Calculated properties

crystal & system & functional & remark & result \\
\hline
InGaZnO4 with an amorphous structure & O atom (bonded to 1 In, 2 Ga and 1 Zn; to 1 In and 2 Ga without the defect; 2.90 Å from the defect) at interstitial H (charge -1; as H on metal; nearest metals In at 2.1 Å, In at 2.1 Å, Zn at 2.7 Å, Ga at 2.7 Å and In at 2.7 Å) & r2SCAN meta-GGA & such values missed their lab check; a learned potential made the glass; usually not the lowest form at this charge; the sign means little, as η is near 1 & ¹⁷O quadrupole coupling C_Q (eQV_zz/h) 3.82 MHz; asymmetry parameter η of the electric field gradient tensor 0.98 \\
amorphous indium gallium zinc oxide with an atomic ratio of In:Ga:Zn = 1:3:2 & O atom (bonded to 2 In, 1 Ga and 1 Zn; 3.69 Å from the defect) at interstitial H (charge -1; as a hydroxyl; nearest metals Zn at 2.6 Å, Ga at 2.6 Å, Ga at 2.7 Å, In at 3.3 Å and In at 3.3 Å) & HSE06 on r2SCAN geometries & such values missed their lab check; a learned potential made the glass; metals trap two of the electrons, and in HSE06 such forms are almost never as stable as charge +1 & ¹⁷O quadrupole coupling C_Q (eQV_zz/h) 3.46 MHz \\
amorphous In-Ga-Zn oxide (In:Ga:Zn = 4:2:3) & O atom (bonded to 2 In and 1 Ga; 3.41 Å from the defect) at an O vacancy holding one H (charge +1; as H on metal; the missing O was bonded to 2 In and 1 Ga; nearest metals Ga at 1.6 Å, In at 2.1 Å, In at 2.9 Å, In at 3.1 Å and Ga at 3.2 Å) & r2SCAN meta-GGA & such values missed their lab check; a learned potential made the glass & ¹⁷O quadrupole coupling C_Q (eQV_zz/h) 5.64 MHz; asymmetry parameter η of the electric field gradient tensor 0.14 \\
amorphous In-Ga oxide (In:Ga = 3:1) & O atom (bonded to 3 In; 3.92 Å from the defect) at an O vacancy (charge +2; the missing O was bonded to 1 In and 2 Ga; nearest metals Ga at 2.1 Å, In at 2.3 Å, Ga at 2.8 Å, In at 3.4 Å and Ga at 3.4 Å) & HSE06 on r2SCAN geometries & such values missed their lab check; a learned potential made the glass; includes a lasting rearrangement of the glass & ¹⁷O quadrupole coupling C_Q (eQV_zz/h) 5.92 MHz \\
amorphous indium gallium zinc oxide with an atomic ratio of In:Ga:Zn = 2:2:1 & O atom (bonded to 1 In, 1 Ga and 2 Zn at 1.85 to 2.19 Å), quenched structure 8, no defects & LAK on r2SCAN geometries & such values missed their lab check; a learned potential made the glass & ¹⁷O quadrupole coupling C_Q (eQV_zz/h) 2.85 MHz \\
amorphous indium gallium zinc oxide with an atomic ratio of In:Ga:Zn = 2:1:2 & O atom (bonded to 2 In and 1 Zn; 2.73 Å from the defect) at an O vacancy holding one H (charge -1; as H on metal; the missing O was bonded to 3 In and 1 Ga; nearest metals Ga at 1.6 Å, In at 2.2 Å, In at 2.4 Å, In at 2.5 Å and Ga at 3.4 Å) & HSE06 on r2SCAN geometries & such values missed their lab check; a learned potential made the glass; the structure isn't a minimum in HSE06; it may ionize in a larger cell; metals trap two of the electrons, and in HSE06 such forms are almost never as stable as charge +1 & ¹⁷O quadrupole coupling C_Q (eQV_zz/h) 4.69 MHz \\
amorphous indium gallium zinc oxide with an atomic ratio of In:Ga:Zn = 2:1:1 & O atom (bonded to 1 In, 1 Ga and 1 Zn; 2.92 Å from the defect) at an O vacancy holding one H (charge -1; as H on metal; the missing O was bonded to 2 In and 2 Zn; nearest metals Zn at 1.5 Å, Zn at 2.1 Å, In at 2.5 Å, In at 2.5 Å and In at 2.9 Å) & r2SCAN meta-GGA & such values missed their lab check; a learned potential made the glass; it may ionize in a larger cell; metals trap two of the electrons, and in HSE06 such forms are almost never as stable as charge +1; includes a lasting rearrangement of the glass & ¹⁷O quadrupole coupling C_Q (eQV_zz/h) 4.47 MHz; asymmetry parameter η of the electric field gradient tensor 0.57 \\
amorphous indium gallium zinc oxide with an atomic ratio of In:Ga:Zn = 1:1:4 & O atom (bonded to 2 Ga and 1 Zn; 2.91 Å from the defect) at an O vacancy holding one H (charge +1; as H on metal; the missing O was bonded to 2 Ga and 1 Zn; nearest metals Zn at 1.9 Å, Ga at 1.9 Å, Ga at 1.9 Å, Ga at 3.2 Å and Ga at 3.4 Å) & HSE06 on r2SCAN geometries & such values missed their lab check; a learned potential made the glass & ¹⁷O quadrupole coupling C_Q (eQV_zz/h) 4.89 MHz \\
amorphous indium gallium zinc oxide with an atomic ratio of In:Ga:Zn = 3:1:2 & O atom (bonded to 2 In, 1 Ga and 1 Zn; 3.94 Å from the defect) at an O vacancy (charge 0; the missing O was bonded to 4 In; nearest metals In at 1.7 Å, In at 2.1 Å, In at 2.2 Å, In at 2.4 Å and Ga at 3.4 Å) & HSE06 on r2SCAN geometries & such values missed their lab check; a learned potential made the glass; includes a lasting rearrangement of the glass; the sign means little, as η is near 1 & ¹⁷O quadrupole coupling C_Q (eQV_zz/h) -3.31 MHz \\
non-crystalline In-Ga oxide of metal composition In:Ga = 1:1 & O atom (bonded to 2 In and 1 Ga; to 3 In and 1 Ga without the defect; 3.96 Å from the defect) at interstitial H (charge -1; as a hydroxyl; nearest metals In at 2.4 Å, Ga at 2.5 Å, In at 2.5 Å, In at 2.7 Å and Ga at 3.0 Å) & LAK on r2SCAN geometries & such values missed their lab check; a learned potential made the glass; metals trap two of the electrons, and in HSE06 such forms are almost never as stable as charge +1; includes a lasting rearrangement of the glass & ¹⁷O quadrupole coupling C_Q (eQV_zz/h) 4.50 MHz \\
amorphous indium gallium zinc oxide with an atomic ratio of In:Ga:Zn = 1:1:2 & O atom (of a hydroxyl; neighbours Ga at 1.88 Å (which has 4 O), Zn at 1.99 Å (3 O); H at 0.983 Å; 0.98 Å from the defect) at an O vacancy holding two H (charge +2; as one H on metal and a hydroxyl; the missing O was bonded to 2 In and 2 Zn; nearest metals Zn at 1.8 Å, In at 2.1 Å, In at 2.4 Å, Zn at 3.0 Å and Ga at 3.4 Å) & LAK on r2SCAN geometries & such values missed their lab check; a learned potential made the glass; the sign means little, as η is near 1 & ¹⁷O quadrupole coupling C_Q (eQV_zz/h) -5.43 MHz; asymmetry parameter η of the electric field gradient tensor 0.98 \\
Ga2O3 with an amorphous structure & O atom (neighbours Ga at 1.87 Å (which has 4 O), Ga at 1.89 Å (4 O), Ga at 1.90 Å (5 O); 2.65 Å from the defect) at an O vacancy (charge 0; the missing O was bonded to 3 Ga; nearest metals Ga at 1.5 Å, Ga at 1.6 Å, Ga at 2.5 Å, Ga at 3.3 Å and Ga at 3.3 Å) & LAK on r2SCAN geometries & such values missed their lab check; a learned potential made the glass & ¹⁷O quadrupole coupling C_Q (eQV_zz/h) 5.80 MHz; asymmetry parameter η of the electric field gradient tensor 0.72 \\